DFT results

Calculations on the (11-20) surface of InGa4As3Sb2 (space group R3m) (6.3 Å film) with HSE06 hybrid DFT (remark: doubtful: it includes the strain energy of another functional's geometry) yield a surface energy of 0.57 J m-2. Calculations on In substituting for Al (site 3 of 4) in Ag2Cu3Al2 (space group P3m1) (6.25% In) with r2SCAN meta-GGA yield a DOS near E_F (about ±0.4 eV) of 0.238 states/eV per atom. Calculations on the (111) surface of BaBi3 (space group Pm-3m) (8.8 Å film) with DFT (PBEsol) yield a surface energy of 0.41 J m-2. With DFT (PBEsol), we obtain for a (100)-oriented slab of Co₃Ga (thickness ≈ 7 Å) a cell length a of 3.602 angstrom, a b-axis lattice constant of 6.772 angstrom, an average nearest-neighbor distance of 2.407 angstrom and a thickness t measured between outermost atomic centres of 5.626 angstrom. Calculations on the (001) face of MnP-type nickel monosilicide (5.5 Å thick layer) with r2SCAN meta-GGA yield a surface energy of 2.03 J m-2. Calculations on Cd₂SeTe (space group P3m1, #156) with HSE06 hybrid DFT yield a cell length a of 8.990 angstrom and a unit-cell edge length c of 14.68 angstrom. With r2SCAN meta-GGA, we obtain for the (001) surface of HfS2 (space group Fd-3m) (7.7 Å film) an EA of 4.92 eV. With SevenNet-0 (machine-learned potential), we obtain for FeNi₃P₂ (space group C2/c, #15) a formation energy per atom of -0.50 eV atom⁻¹. With DFT-LDA, we obtain for the (100) surface of InAl2P2Sb (space group I-4m2) (4.1 Å film) (remark: doubtful: it includes the strain energy of another functional's geometry) a surface energy of 0.71 J m-2. Calculations on Sr₂ZnPAs (space group P2₁/m, #11) with PBEsol+D3(BJ) yield a hole eff. mass (directional harmonic avg.) of 0.143 m_0. Calculations on Pb₂AuI₇ (space group P1̄, #2) with DFT (PBEsol) (remark: doubtful) yield a conduction-band effective mass of 0.49 m_0. With DFT (PBEsol), we obtain for Ti₃Ir₂In₃ (space group P6̄2m, #189) a cell volume per atom of 17.3 A^3/atom. Calculations on the (001) surface of SrAg2Te2 (space group C2/c) (6.8 Å film) with r2SCAN meta-GGA yield an EA of 3.49 eV. Calculations on a V_{Mn}⁰ center in MnCrAlO₄ (space group Imma, #74) (simulation box of 28 atoms) with DFT (PBEsol) (remark: doubtful: the moment doesn't fit the electron count, so bands are partly filled on this k-mesh) yield a net magnetic moment of the simulation cell (spin only) of 4.351 Bohr magnetons and a highest spin moment of any atom of 3.972 Bohr magnetons. Calculations on the (100) surface of Sc2In3 (space group P4/m) (17.7 Å film) with DFT-LDA (remark: doubtful: it includes the strain energy of another functional's geometry) yield a surface energy of 1.26 J m-2. Calculations on the (110) face of α-zirconium monosilicide (8.3 Å thick layer) with r2SCAN+SOC yield a DOS near E_F (about ±0.2 eV) of 0.450 states/eV per atom.